Computed values

formula & symmetry & functional & result \\
\hline
BiMg5Sc6 & Cmmm, no. 65 & r2SCAN & number of 3d electrons per scandium atom in filled states 2.1; centroid of the occupied Sc 3d PDOS (EF = 0) -1.07 eV; number of 6s electrons per bismuth atom in filled states 1.7; centroid of the occupied Bi 6s PDOS (EF = 0) -11.71 eV; number of 6p electrons per bismuth atom in filled states 4.1; centroid of the occupied Bi 6p PDOS (EF = 0) -3.42 eV \\
AcLaTl2S4 & P2/m, no. 10 & r²SCAN+rVV10 & number of 6s electrons per thallium atom in filled states 1.9; centre of gravity of the occupied Tl 6s states with respect to the top of the valence band -4.16 eV; number of 6p electrons per thallium atom in filled states 0.9; number of 5d electrons per lanthanum atom in filled states 1.7; number of 4f electrons per lanthanum atom in filled states 0.2; centre of gravity of the occupied La 4f states with respect to the top of the valence band -1.52 eV \\
SnAg3 & Imm2, no. 44 & r2SCAN & number of 4d electrons per silver atom in filled states 9.8; centroid of the occupied Ag 4d PDOS (EF = 0) -5.05 eV; number of 5s electrons per tin atom in filled states 1.6; centroid of the occupied Sn 5s PDOS (EF = 0) -7.48 eV; number of 5p electrons per tin atom in filled states 3.1; centroid of the occupied Sn 5p PDOS (EF = 0) -3.61 eV \\
Sn2CrO5 & P-1, no. 2 & r²SCAN+U & number of 2p electrons per oxygen atom in filled states 5.0; centroid of the occupied O 2p PDOS (EF = 0) -5.58 eV \\
MnVCAs & P-3m1, no. 164 & r2SCAN & number of 4s electrons per arsenic atom in filled states 1.7; centroid of the occupied As 4s PDOS (EF = 0) -11.85 eV; number of 4p electrons per arsenic atom in filled states 3.7; centroid of the occupied As 4p PDOS (EF = 0) -4.21 eV \\
La4IrTe3 & Cmmm & r²SCAN+rVV10 & number of 5s electrons per tellurium atom in filled states 1.6; centroid of the occupied Te 5s PDOS (EF = 0) -11.77 eV; number of 5p electrons per tellurium atom in filled states 4.4; centroid of the occupied Te 5p PDOS (EF = 0) -3.50 eV \\
Zr2FePdBi2 & I-42d & r2SCAN & number of 6s electrons per bismuth atom in filled states 1.6; centre of gravity of the occupied Bi 6s states with respect to the top of the valence band -11.58 eV; number of 6p electrons per bismuth atom in filled states 3.6; centre of gravity of the occupied Bi 6p states with respect to the top of the valence band -3.36 eV \\
Pd3Nd2Ge5 & Ibam, no. 72 & r2SCAN & number of 5d electrons per neodymium atom in filled states 2.2; centroid of the occupied Nd 5d PDOS (EF = 0) -2.78 eV; number of 4d electrons per palladium atom in filled states 9.2; centroid of the occupied Pd 4d PDOS (EF = 0) -4.05 eV; number of 4s electrons per germanium atom in filled states 1.4; centroid of the occupied Ge 4s PDOS (EF = 0) -9.03 eV \\